compound & case & functional & remark & S-H bond length, charge state 0 [Å] & harmonic S-H stretch wavenumber, charge state 0 [1/cm] & anharmonic S-H stretch wavenumber, charge state 0 [1/cm] & harmonic S–D stretching frequency, charge state 0 [1/cm] & anharmonic S-D stretch wavenumber at charge state 0 [1/cm] \\
\hline
Ga dangling bond (backed by two As and one O) with added SH near the interface of Al2O3 on cation-terminated In0.5Ga0.5As(001) & 0.4 Å into the In$_{0.5}$Ga$_{0.5}$As from interface 1, its upper cation-terminated (001) face against Al$_2$O$_3$ & DFT-r2SCAN & one site in one model; this method missed its lab check & 1.344 & 2663 & 2565 & 1912 & 1862 \\
dangling bond on a Si atom bonded to three Si, with added SH, near the interface of HfO$_2$ on Si(001) & 0.7 Å into the silicon from its lower (001) interface with HfO$_2$ (interface 2) & DFT-r2SCAN & one site in one model; the passivant also bonds to other atoms; its depth differs with its charge; this method missed its lab check & 1.351 & 2601 & 2495 & 1867 & 1813 \\